Calculated properties

MgZnO2 [Pmn21] (+1.6% biaxial strain in the (001) plane, other dimensions held) was studied in PET-OMat-S (machine-learned potential), where its elastic strain energy equals 5.438 meV per atom and its average in-plane stress (tensile positive) equals 4.289 GPa.
TaRuCN [P-6] was studied in DFT (r2SCAN), where its cell volume per atom equals 11 Å³/atom.
Within DFT (PBEsol), Ca6TiO8 [Fm-3m] is found to have a computed band gap of 3.5 eV.
Within DFT (PBEsol), SiSn [P63mc] is found to have a speed of sound (shear waves, polycrystal) of 2.883 km/s and a θD from the mean sound velocity of 317.9 K.
Within DFT (r2SCAN), Pb2KPCl2 [P-6m2] (at 8 GPa) is found to have a cell volume per atom of 25 Å³/atom.
Within GW (G₀W₀@PBE), SnSSe [P-3m1] is found to have a computed direct band gap of 1.711 eV.
VNbO5 [Cm] (at 4 GPa) was studied in DFT (PBEsol), where its hole eff. mass (directional harmonic avg.) equals 1.961 m_0.
FeNi [R-3m] (uniaxial strain ε = +1% along [0001]) was studied in PW91, where its magnetic moment per atom equals 1.6 μB/atom. Experiment gives unstrained Fe0.5Ni0.5 (alloy, Fm-3m) a saturation moment per atom of 1.56 μB (single crystal, 300 K, disordered, volume magnetization).
Ta2SnMgO8 [Amm2] was studied in AM05, where its cell volume per atom equals 14 Å³/atom.
Within DFT (r2SCAN), KLaTa2O6 [P4/mmm] (remark: doubtful: it includes the strain energy of another functional's geometry) is found to have a formation energy from the elements of -3.0 eV atom⁻¹.
Within PET-OMat-S (machine-learned potential), HfSiC2 [R3m] is found to have a cell volume per atom of 13 Å³/atom.
NbTaCN [Pmm2] was studied in DFT (PBEsol) (remark: without LO-TO splitting), where its highest optical phonon frequency at Γ equals 635 cm⁻¹.
Al6Cu2Ir [P2/m] (at 8 GPa) was studied in DFT (r2SCAN), where its cell parameter a equals 4.970 Å, its unit cell dimension b equals 4.124 Å, its unit-cell parameter c equals 6.776 Å, its density ρ equals 5.771 g/cm^3, its nearest-neighbor distance averaged over all atoms equals 2.450 Å and its shortest Al nearest-neighbour distance equals 2.418 Å.
zinc blende HgSe [F-43m] (ε_biax = +1.2% in the (111) plane) was studied in r2SCAN+rVV10, where its elastic strain energy equals 1.966 meV per atom and its average in-plane stress (tensile positive) equals 0.947 GPa.
Within PET-MAD-S 1.6 (machine-learned potential), CuAu-I ordered GaInAs2 (uniaxial strain ∥ [110]: +3%, transverse dimensions constant) (remark: without LO-TO splitting) is found to have a highest optical phonon frequency at Γ of 232 cm⁻¹.
NbPO5 [P4/nmm] (started as P4/n) was studied in hybrid DFT (HSE06), where its computed direct band gap equals 5.237 eV.